When the V_C defect at the 30° Shockley partial with C core in SiC in F-43m (Burgers vector 1/6⟨112⟩, line along ⟨110⟩, glide plane (111), core structure: glide set, with its core atoms paired along the line, one defect per 12.3 Å of line) is calculated with r2SCAN, the distance of its best site from the core's centre (charge +1) is 0.5 Å and the excess Voronoi volume of its best site in the clean core (charge +1) is -4.2 %.
When a short-circuited RuO2(100)/Hf0.5Zr0.5O2(001)/RuO2(100) capacitor with a polar Pca2_1 film and O-terminated electrodes (8 cation planes thick, ordered alloy, rutile RuO2 strained to fit the film, abrupt single-domain model, polarization counted from cubic fluorite, with 1/2 O removed and 1/2 F added for each outermost cation at its top interface, polarized away from the top interface, planes counted from the interface that the polarization points away from) is calculated with r2SCAN+rVV10 (remark: not checked against measurements), the density of states at the Fermi level in cation plane 1 is 0.029 per eV per cation, the density of states at the Fermi level in cation plane 2 is 0.0013 per eV per cation, the density of states at the Fermi level in cation plane 3 is 0.00013 per eV per cation, the density of states at the Fermi level in cation plane 4 is 1e-05 per eV per cation, the density of states at the Fermi level in cation plane 5 is 1.3e-05 per eV per cation and the density of states at the Fermi level in cation plane 6 is 0.00016 per eV per cation.
We ran optB86b-vdW on r2SCAN geometries on V in solid solution in Ti5Si3 in P6_3/mcm (element-rich limits at μ_i = μ_i(pure element) or where a vacancy formation energy reaches zero, other compounds neglected) (remark: not checked against measurements) and found that its equilibrium activation energy of diffusion as an interstitial, from its most stable site (Ti-rich) is 2.54 eV and its equilibrium activation energy of diffusion as an interstitial, from its most stable site (Si-rich) is 3.78 eV.
We ran DD-PBE0 on HSE06 geometries on an As_Ge-V_Ge pair in diamond-cubic Ge (at the measured lattice, charge 0, spin 1/2, about Cs symmetry, nucleus: Ge with 4 Ge at 2.45 to 2.46 Å, 4.18 Å from the atom with the most spin) (remark: probably depends on the cell's size; sensitive to the k-mesh) and found that its net spin on the atom (in its Voronoi cell) is 0.029 electrons.
When wurtzite CdSe (P6₃mc) with an Al-for-Cd substitution of 6.25%, 1.1×10²¹ per cm³ (neutral dopant repeated periodically, cell clamped at the dopant-free r2SCAN+rVV10 lattice, SO coupling ignored) is calculated with HSE06 on r2SCAN geometries (remark: this method missed its lab check), the optical effective mass of the electrons is 0.434 m_e and the unscreened plasma energy is 1.87 eV.
When the band of the antisymmetric Al-N stretch of NH bonded to three Al (9 modes per cell) on AlN(10-10) slab with a single H adsorbed on every top-layer N and a single OH on every top-layer Al (supercell cross-section 0.9 nm²) is calculated with PBEsol (remark: not checked against measurements), the infrared intensity (per cell, field normal to the surface) is 4.3 km/mol.
When a Se vacancy decorated with F near the amorphous Al2O3/monolayer WSe2 interface (d = 1.6 Å from interface 1 into ML WSe2) is calculated with HSE06+D3(BJ) (remark: one site in one model), the net spin moment (charge state -2) is 1 μB, the length of the F atom's shortest bond, to Al (charge state -2) is 1.653 Å, the intrinsic atomic orbital (IAO) charge of the F atom (charge state -2) is -0.60 e and the largest Hirshfeld spin of one atom, on W (charge state -2) is 0.58 μB.
When F hopping between interstitial positions in NbB2 in P6/mmm (at the highest-energy saddle point for 3D diffusion, F coordinated by 2 B) is calculated with r2SCAN (remark: the real crystal is probably full of vacancies, unlike this ideal one; rough, from a coarse k-mesh), the relaxation volume is 15.9 Å³.
We ran r2SCAN on r2SCAN+rVV10 geometries on a surface Hf atom (bonded to 6 O, and to O of the adsorbate; 1.6 Å below the adsorbate-free surface's top heavy atom) beside the adsorbed product of the step O-H* + O-Zr(OH)3* → (O)2Zr(OH)2* + H2O (earlier: ZrCl4 binds at O-H and loses Cl as HCl, then H2O replaces the grafted group's Cl with OH, releasing HCl (three times)) on hydroxylated monoclinic HfO2 (-111) facet with 2.3 terminal OH and 2.3 μ-OH groups per nm² (surface coverage 0.76 nm⁻²) (remark: the product may have lower forms) and found that its Bader charge of Hf (ground state) is 2.65 e and its Bader charge of Hf (with the core hole, counting its charge) is 2.79 e.
We ran LAK on r2SCAN geometries on an O atom (bonded to 1 In and 3 Ga; 3.54 Å from the defect) at an O vacancy (charge +2; the missing O was bonded to 3 Ga; nearest metals Ga at 2.0 Å, Ga at 2.0 Å, Ga at 2.3 Å, Ga at 2.8 Å and Ga at 3.0 Å) in amorphous indium gallium oxide with an atomic In:Ga ratio of 1:5 (remark: such values missed their lab check; a learned potential made the glass) and found that its quadrupole coupling C_Q of ¹⁷O is 2.77 MHz.
We ran HSE06 on r2SCAN+rVV10 geometries on γ-polytype InSe (R3m) where As occupies 6.25% of the Se sites, dopant density 1.1 × 10²¹ cm⁻³ (bulk layered crystal, periodic neutral dopants, site beside 3 In (lower half of its layer, along z), undoped r2SCAN+rVV10 lattice, site symmetry 3m, no SOC) (remark: not checked against measurements; another form is close in energy, and other methods may prefer it) and found that its shift of the valence band edge on doping (aligned at the host's cores) is 0.327 eV, its spectral weight kept by the valence band edge is 91 %, its share of the valence band edge on As is 9.1 %, its shift of the conduction band edge on doping (aligned at the host's cores) is 0.094 eV, its spectral weight kept by the conduction band edge is 96 % and its share of the conduction band edge on As is 1.7 %.
We ran HSE06 on N on O's site next to Ta on Zr's site in monoclinic ZrO2 in P21/c (charge +1, spin 1/2, on the O site with 3 Zr at a mean 2.09 Å, about C1 symmetry, nucleus: Ta with 6 O at 1.93 to 2.20 Å and 1 N at 2.03 Å, part of the defect, 2.03 Å from the atom with the most spin) (remark: transition-metal guests' couplings missed their lab check; this charge is never the stable one; the PAW potential made test molecules' isotropic parts too large; the isotropic part lacks core polarization; in a test radical the isotropic part was over 25% off the all-electron value) and found that its isotropic ¹⁸¹Ta hyperfine coupling a is -72.3 MHz.
We ran HSE06 on r2SCAN geometries on an O atom (bonded to 2 In and 1 Ga; 2.99 Å from the defect) at interstitial H (charge -1; as H on metal; nearest metals Ga at 1.5 Å, Ga at 1.7 Å, Ga at 2.9 Å, In at 3.0 Å and In at 3.3 Å) in amorphous indium gallium oxide with an atomic In:Ga ratio of 1:1 (remark: such values missed their lab check; a learned potential made the glass; usually not the lowest form at this charge) and found that its quadrupole coupling C_Q of ¹⁷O is 5.04 MHz.
When the displacement of 3 H2O from [Ce(C3H3O4)(OH)(H2O)6]²⁺(aq) by C3H2O4²⁻(aq) to form [Ce(C3H2O4)2(H2O)4](aq) (ligand, in any protonation state: malonate) is calculated with LC-ωPBE-D3(BJ)/SMD//B3LYP-D4 with no outer waters (remark: the same calculation in ωB97M-V/SMD missed its lab check; the method's mean absolute error on like measurements is 10.4 log units), the log10 of the binding constant at 25 °C is 20.8.
We ran r2SCAN-D4//ωB97X-D3(BJ) on the gas-phase ion-pair formation e⁻ + IrCp(NCMe) → IrCp⁻ + MeCN⁺ + e⁻ (NCMe: acetonitrile) (remark: not checked against measurements) and found that its thermochemical threshold energy at 0 K is 13.67 eV.
We ran ωB97X-D3(BJ) on the oxidative addition Mo(C6H6)(CO)2(g) + SiH2Cl2(g) → Mo(SiH2Cl)(C6H6)Cl(CO)2(g) (remark: the path may end in a higher isomer of the product) and found that its Si-Cl distance (broken bond, in the product) is 4.62 Å, its Si-Cl Mayer bond order (broken bond, in the product) is 0.00, its Mo-Si distance (new bond in the product) is 2.51 Å, its Mo-Si Mayer bond order (new bond in the product) is 0.86, its Mo-Cl distance (new bond in the product) is 2.47 Å and its Mo-Cl Mayer bond order (new bond in the product) is 0.96.